With r2SCAN+rVV10 with HSE06 band edges, we obtain for the MnTe (10-10) (P6<sub>3</sub>/mmc)/BaTe<sub>2</sub> (112) (I4/mcm) heterojunction a valence band offset E<sub>v</sub>(MnTe) − E<sub>v</sub>(BaTe<sub>2</sub>) of 0.11 eV and a conduction band offset E<sub>c</sub>(MnTe) − E<sub>c</sub>(BaTe<sub>2</sub>) of 0.10 eV.